Calculated properties

Task: estimate the r²SCAN on HSE06 geometries result for interstitial Y in diamond cubic Si (space group Fd-3m) (charge +2, spin 1/2, about C3v symmetry, nucleus: Si with 4 Si at 2.33 to 2.54 Å and 1 Y at 2.87 Å, 2.87 Å from the atom with the most spin, mean of 3 alike).
Answer: net spin on the atom (in its Voronoi cell) 0.078 electrons

Task: estimate the r²SCAN on HSE06 geometries result for a phosphorus–carbon defect pair (PSi–CO) in alpha-quartz silica (charge +1, spin 1, about C1 symmetry, nucleus: C with 1 P at 1.71 Å and 1 Si at 1.82 Å, part of the defect and with the most spin).
Answer: net spin on the atom (in its Voronoi cell) 1.665 electrons

Q: What does HSE06 hybrid DFT give for chromium at the silicon position (CrSi) in 4H-silicon carbide (space group P63mc) (4H polytype, charge 0, spin 1, on the quasi-cubic site of Si, about C3v symmetry, nucleus: Cr with 4 C at 1.94 to 1.97 Å, part of the defect and with the most spin)?
A: The net spin on the atom (in its Voronoi cell) is 2.212 electrons, the net s spin on the atom (in its PAW sphere) is 0.023 electrons, the net p spin on the atom (in its PAW sphere) is -0.010 electrons and the net d spin on the atom (in its PAW sphere) is 2.187 electrons.

Task: estimate the HSE06 hybrid DFT result for La on Hf's site in monoclinic HfO2 (space group P21/c) (charge 0, spin 1/2, about C1 symmetry, nucleus: Hf with 7 O at 2.03 to 2.22 Å, 3.12 Å from the atom with the most spin).
Answer: net spin on the atom (in its Voronoi cell) -0.004 electrons and net d spin on the atom (in its PAW sphere) -0.003 electrons